Simulation summary

## shorted metal/Al0.67Sc0.33N/metal structure ((0001)-oriented wurtzite film, Ru(0001) electrodes), 8 cation planes thick, ordered alloy with zigzag chains of the rarer cation, hcp Ru strained to fit the film, abrupt single-domain model, with 1/3 N removed for each outermost cation at its top interface, polarized toward the top interface, at the interface that the polarization points away from
r2SCAN+rVV10 results
remark: not checked against measurements
surface density of contacts between the film's N and the electrode's Ru: 16.9 per nm²
minimum distance between N in the film and Ru in the electrode: 2.07 Å
⟨d⟩ of N(film)–Ru(electrode) contacts: 2.31 Å
surface density of contacts between the film's Sc and the electrode's Ru: 13.3 per nm²
minimum distance between Sc in the film and Ru in the electrode: 2.68 Å
⟨d⟩ of Sc(film)–Ru(electrode) contacts: 3.12 Å